First-principles data

| crystal | case | functional | remark | broken back-bond count per simulation cell |
|---|---|---|---|---|
| niobium (110) surface, bare before adsorption, with 13.0 × 10¹⁴ F atoms/cm² adsorbed | 0.92 nm² supercell | r2SCAN+rVV10 | - | 0 |
| initially bare ZrN(100) with 2.4 N per nm² removed and 3 Cl put in place of each | 0.84 nm² supercell | r2SCAN+rVV10 | - | 0 |
| ruthenium (10-10) surface, bare before adsorption, with 4.4 × 10¹⁴ I atoms/cm² adsorbed | 0.92 nm² supercell | r2SCAN+rVV10 | r2SCAN+rVV10's magnetism here may be an artefact | 0 |
| initially clean In0.5Ga0.5As(110) after adsorption of 5.5 Cl atoms per nm² | 1.46 nm² supercell | r2SCAN+rVV10 | a rebuilt layer, which a real surface needn't reach; the alloy is an ordered stand-in | 8 |
| tetragonal SrTiO3(001) in a reconstructed, hydroxylated SrO-terminated form with OH shared between two Sr and lattice OH, after F substitution of 0.8 OH nm⁻² | 1.21 nm² supercell | r2SCAN+rVV10 | - | 0 |
| bare 2×2-reconstructed Si(111) containing adatoms and rest atoms, following fluorine adsorption to 1.3 × 10¹⁴ cm⁻² | 1.53 nm² supercell | r2SCAN+rVV10 | - | 0 |
| a rearranged form of amorphous Al2O3 with OH, after adsorbing 1.8 HF per nm² | 1.11 nm² cell | r2SCAN+rVV10 | a rebuilt layer, which a real surface needn't reach; one patch of a glass that a learned potential made | 2 |
| initially bare rutile TiO2(110), after replacing 2.6 O per nm² by S | 1.15 nm² supercell | r2SCAN+rVV10 | sensitive to the slab's thickness | 0 |
| fluorinated MgO(111) surface, 13.1 bridge-bonded F per nm², carrying 2.2 adsorbed HF per nm² | 0.92 nm² supercell | r2SCAN+rVV10 | - | 0 |
| α-quartz SiO2(10-10) with 7.6 vicinal silanols per nm², after adsorbing 6.1 HCl per nm² | 1.31 nm² supercell | r2SCAN+rVV10 | - | 0 |
| asymmetric-dimer Si0.5Ge0.5(100)-p(2×2) dosed from the pristine state to 9.8 adsorbed Cl per nm² | 1.23 nm² supercell | r2SCAN+rVV10 | a rebuilt layer, which a real surface needn't reach; one random arrangement of the alloy | 12 |
| GaN(10-10) passivated by one OH on each outermost Ga and one H on each outermost N, after replacing 6.1 OH per nm² by Cl | 0.99 nm² supercell | r2SCAN+rVV10 | - | 0 |
| rhodium (100) surface, bare before adsorption, with 13.9 × 10¹⁴ Cl atoms/cm² adsorbed | 1.15 nm² supercell | r2SCAN+rVV10 | a rebuilt layer, which a real surface needn't reach; its electronic state is in doubt; r2SCAN+rVV10's magnetism here may be an artefact | 16 |
| a rearranged form of amorphous Si3N4 with NH2 and NH, after adsorbing 3.4 HF per nm² | 1.16 nm² cell | r2SCAN+rVV10 | a rebuilt layer, which a real surface needn't reach; one patch of a glass that a learned potential made; the starting surface has a lower form | 8 |